Q: What does MACE-MPA-0 (machine-learned potential) give for NiAu4Ag (P4/mmm) (remark: without LO-TO splitting)?
A: The top optical phonon is 178 cm-1.

Task: estimate the PBEsol result for Hf5TiRh4 (No. 123) (remark: without LO-TO splitting).
Answer: top optical phonon 240 cm-1

Task: estimate the MACE-MPA-0 (machine-learned potential) result for HfNiGe2 (P4/nmm) (remark: without LO-TO splitting).
Answer: top optical phonon 242 cm-1

Q: What does PBEsol give for dinickel boride (No. 62) (remark: without LO-TO splitting)?
A: The top optical phonon is 591 cm-1.

Q: What does PET-MAD-S 1.6 (machine-learned potential) give for LaTl5Te4 (No. 12) (remark: without LO-TO splitting)?
A: The top optical phonon is 122 cm-1.

Q: What does EAM (force field) give for Ti2MoAl3 (No. 65) (remark: without LO-TO splitting)?
A: The top optical phonon is 279 cm-1.

Task: estimate the PBEsol result for LaRuFeP2 (No. 119) (remark: without LO-TO splitting).
Answer: top optical phonon 425 cm-1

Q: What does PET-MAD-S 1.6 (machine-learned potential) give for BeCdZnTe3 (No. 156) (remark: without LO-TO splitting)?
A: The top optical phonon is 457 cm-1.

Q: What does PBEsol give for Pb2FeBiO6 (No. 12) (remark: not the ground state; without LO-TO splitting)?
A: The top optical phonon is 596 cm-1.

Task: estimate the LDA result for PdTl2F6 (No. 164) (remark: without LO-TO splitting).
Answer: top optical phonon 584 cm-1

Q: What does PBEsol give for NbAu2Ag (R3m) (remark: without LO-TO splitting)?
A: The top optical phonon is 205 cm-1.

Task: estimate the PET-OMat-S+D3(BJ) (machine-learned potential) result for Mo2S3Te (No. 10) (remark: without LO-TO splitting).
Answer: top optical phonon 443 cm-1

Q: What does PET-OMat-S (machine-learned potential) give for MgHf4InN2 (No. 187) (remark: without LO-TO splitting)?
A: The top optical phonon is 515 cm-1.

Task: estimate the MACE-MPA-0 (machine-learned potential) result for Mn2Sn3O8 (No. 12) (remark: without LO-TO splitting).
Answer: top optical phonon 592 cm-1

Task: estimate the r²SCAN result for FeNi5 (P4/mmm) (remark: without LO-TO splitting).
Answer: top optical phonon 297 cm-1

Q: What does PET-OMAD-S (machine-learned potential) give for Ca3Au4Ge2 (No. 12) (remark: without LO-TO splitting)?
A: The top optical phonon is 221 cm-1.